Simulation summary

crystal	space group	method	remark	result
LiTl2MoF6	Fm-3m	r2SCAN+U	the magnetic order is undecided	largest atomic moment 1.76 μB; magnetisation 0.24 T; lead of parallel spins over the best other order 0.0 meV per magnetic atom
Cr6Rb4S7	#38	r2SCAN+rVV10	-	net moment 0.00 μB/atom